ordered Ti$_{5}$Ge$_{1.5}$Si$_{1.5}$ (space group No. 189); r²SCAN; field gradient Vzz (Ge): 8.15 ×10²¹ V/m²; field gradient's asymmetry (Ge): 0.64; quadrupole coupling size (Ge): 38.6 MHz; highest NQR line (Ge): 6.22 MHz; field gradient Vzz (Si): 3.06 ×10²¹ V/m²; field gradient's asymmetry (Si): 0.71
Mg$_{6}$PdCd$_{2}$ (space group No. 189); r²SCAN; field gradient Vzz (Pd): 0.59 ×10²¹ V/m²; field gradient's asymmetry (Pd): 0.00; quadrupole coupling size (Pd): 9.41 MHz; highest NQR line (Pd): 2.82 MHz; field gradient Vzz (Cd): 6.47 ×10²¹ V/m²; field gradient's asymmetry (Cd): 0.00
Rb$_{2}$NaLiS$_{2}$ (space group No. 72); r2SCAN+rVV10; field gradient Vzz (S): 0.93 ×10²¹ V/m²; field gradient's asymmetry (S): 0.39; quadrupole coupling size (S): 1.55 MHz; highest NQR line (S): 0.796 MHz
Ti3TaCo2 (space group P4/mmm); r²SCAN; field gradient Vzz (Ta): 2.74 ×10²¹ V/m²; field gradient's asymmetry (Ta): 0.00; quadrupole coupling size (Ta): 210 MHz; highest NQR line (Ta): 45.0 MHz; field gradient Vzz (Co): -0.54 ×10²¹ V/m²; field gradient's asymmetry (Co): 0.00
ordered GeTe$_{0.5}$Se$_{0.5}$ (space group No. 160); r2SCAN+rVV10; field gradient Vzz (Te): -4.16 ×10²¹ V/m²; field gradient's asymmetry (Te): 0.00; field gradient Vzz (Se): -10.1 ×10²¹ V/m²; field gradient's asymmetry (Se): 0.00
La$_{6}$RuAg$_{5}$ (space group No. 65); r²SCAN; field gradient Vzz (Ru): 1.94 ×10²¹ V/m²; field gradient's asymmetry (Ru): 0.69; quadrupole coupling size (Ru): 21.5 MHz; highest NQR line (Ru): 6.00 MHz
CaAu$_{8}$Sn$_{3}$ (space group No. 160); r²SCAN; field gradient Vzz (Ca): -0.22 ×10²¹ V/m²; field gradient's asymmetry (Ca): 0.00; quadrupole coupling size (Ca): 0.213 MHz; highest NQR line (Ca): 0.046 MHz
InTi$_{5}$Se$_{8}$ (space group No. 12); r²SCAN; field gradient Vzz (In): 1.86 ×10²¹ V/m²; field gradient's asymmetry (In): 0.09; quadrupole coupling size (In): 34.7 MHz; highest NQR line (In): 5.78 MHz
NiScS$_{2}$ (space group No. 156); r²SCAN; field gradient Vzz (Ni): -0.56 ×10²¹ V/m²; field gradient's asymmetry (Ni): 0.00; quadrupole coupling size (Ni): 2.17 MHz; highest NQR line (Ni): 1.09 MHz; field gradient Vzz (Sc): 0.27 ×10²¹ V/m²; field gradient's asymmetry (Sc): 0.00
NbFeB (space group No. 62); r²SCAN; field gradient Vzz (Nb): 1.74 ×10²¹ V/m²; field gradient's asymmetry (Nb): 0.58; quadrupole coupling size (Nb): 13.5 MHz; highest NQR line (Nb): 2.19 MHz; field gradient Vzz (Fe): 1.59 ×10²¹ V/m²; field gradient's asymmetry (Fe): 0.53
YIr$_{2}$Si$_{4}$ (space group No. 62); r²SCAN; field gradient Vzz (Y): 4.51 ×10²¹ V/m²; field gradient's asymmetry (Y): 0.06
RhPd$_{3}$Sb$_{2}$ (space group No. 72); r²SCAN; field gradient Vzz (Rh): 2.53 ×10²¹ V/m²; field gradient's asymmetry (Rh): 0.03; field gradient Vzz (Sb): -13.4 ×10²¹ V/m²; field gradient's asymmetry (Sb): 0.27; quadrupole coupling size (Sb): 176 MHz; highest NQR line (Sb): 52.2 MHz
Rb$_{2}$Fe(SO$_{4}$)$_{2}$·6H$_{2}$O Tutton salt; r2SCAN+U; field gradient Vzz (Rb): -1.55 ×10²¹ V/m²; field gradient's asymmetry (Rb): 0.89; quadrupole coupling size (Rb): 5.01 MHz; highest NQR line (Rb): 2.82 MHz; field gradient Vzz (Fe): 17.4 ×10²¹ V/m²; field gradient's asymmetry (Fe): 0.25
TlCaMnCl6 (space group P-3); r2SCAN+U+rVV10; field gradient Vzz (Ca): 0.87 ×10²¹ V/m²; field gradient's asymmetry (Ca): 0.00; quadrupole coupling size (Ca): 0.854 MHz; highest NQR line (Ca): 0.183 MHz; field gradient Vzz (Mn): 2.30 ×10²¹ V/m²; field gradient's asymmetry (Mn): 0.00
Y$_{8}$GaAs$_{3}$Se$_{4}$ (space group No. 166); r²SCAN; field gradient Vzz (Ga): -0.10 ×10²¹ V/m²; field gradient's asymmetry (Ga): 0.00; quadrupole coupling size (Ga): 0.410 MHz; highest NQR line (Ga): 0.205 MHz; field gradient Vzz (As): 1.43 ×10²¹ V/m²; field gradient's asymmetry (As): 0.83
FrZnSbTe$_{3}$ (space group No. 63); r2SCAN+rVV10; field gradient Vzz (Sb): 2.49 ×10²¹ V/m²; field gradient's asymmetry (Sb): 0.11; quadrupole coupling size (Sb): 32.7 MHz; highest NQR line (Sb): 9.79 MHz